Formula & Space group & System & Functional & Remark & Result \\
\hline
CH₃CH₂NHCH₃(ads) on Ru(10-15) & - & - & r2SCAN+rVV10//rev-vdW-DF2 & the same calculation in rev-vdW-DF2 missed its lab check & adsorption energy (negative if bound) -2.06 eV; formation energy (against CH4(g), NH3(g) and H2(g)) 0.67 eV \\
nickel monoaluminide & Pm-3m & step running along the [1-11] direction on the (110) facet, unreconstructed, one layer high, from the vicinal (3 2 -1) surface with terraces 5.8 Å wide, for the Al atom with 12 neighbours within 2.98 Å & PBEsol & - & outward displacement from the bulk site (normal to the vicinal surface) 0.14 Å; mean change in its bond lengths from the bulk 0.7 % \\
NaSnS₂ & R-3m & r2SCAN structure & r2SCAN + spin-orbit coupling & the lattice has imaginary phonons at 295 K in one or more functionals & mean Fermi velocity 3.93 ×10⁵ m/s \\
one strontium atom on free-standing graphene with a six-atom hole (one ring) whose 6 rim atoms are replaced by oxygen & - & - & RPBE on r2SCAN+rVV10 geometries & the same calculation in r2SCAN+rVV10 missed its lab check & binding energy (at its deepest site, against the free atom, positive if bound) 1.46 eV; energy relative to an adatom on the pristine sheet (at its deepest site) -1.10 eV \\